Simulation summary

* yttrium aluminum monoclinic [#14], neutral oxygen vacancy (VO) (site 4 of 9), 60-atom simulation cell, with respect to the elemental phases: HSE06 energy of formation 6.3 eV
* In4Bi3 [#148], neutral bismuth on the indium site (BiIn) (site 1 of 3), In-rich environment, 28 atoms per supercell: r²SCAN+SOC (remark: doubtful: it includes the strain energy of another functional's geometry) energy of formation 0.4 eV
* Nb3SiN [#63], neutral nitrogen vacancy (VN), 30-atom simulation cell, with respect to the elemental phases: PBEsol energy of formation 2.6 eV
* Sc3Bi2Se [#12], neutral bismuth vacancy (VBi) (site 3 of 3), 36-atom simulation cell, with respect to the elemental phases: GAM (remark: doubtful: it includes the strain energy of another functional's geometry) energy of formation 1.7 eV
* MgCd3Sn2O8 [#6], neutral interstitial oxygen (O(i)), 56-atom simulation cell, with respect to the elemental phases: SevenNet-l3i5+D3(BJ) (machine-learned potential) energy of formation 1.5 eV
* Y4GeBi2Te [#10], neutral bismuth vacancy (VBi) (site 1 of 2), 32-atom simulation cell, with respect to the elemental phases: PBEsol energy of formation 2.6 eV
* BaMn2Sn2 [#139], neutral tin vacancy (VSn), 25-atom simulation cell, with respect to the elemental phases: PBEsol energy of formation 2.0 eV
* KCdSbCl6 [#149], neutral hydrogen in an interstitial position (H(i)), 27-atom simulation cell, with respect to the elemental phases: optB88-vdW (remark: doubtful: it includes the strain energy of another functional's geometry) energy of formation 1.7 eV
* Cu2MnGeSe4 [#121], neutral selenium on the germanium site (SeGe), 32-atom simulation cell, with respect to the elemental phases: PBEsol energy of formation 1.7 eV
* MgLaZnIn2 [#119], neutral indium vacancy (VIn), 25-atom simulation cell, with respect to the elemental phases: LDA (remark: doubtful: it includes the strain energy of another functional's geometry) energy of formation 1.2 eV
* Ba3In5 [#194], neutral indium on the barium site (InBa) (18-fold site), Ba-rich environment, 32 atoms per supercell: MACE-MPA-0 (machine-learned potential) energy of formation 2.2 eV
* Pd6NiCu [#12], neutral palladium vacancy (VPd) (next to 3 Cu, 1 Ni and 8 Pd), 32-atom simulation cell, with respect to the elemental phases: BEEF-vdW (remark: doubtful: it includes the strain energy of another functional's geometry) energy of formation 0.9 eV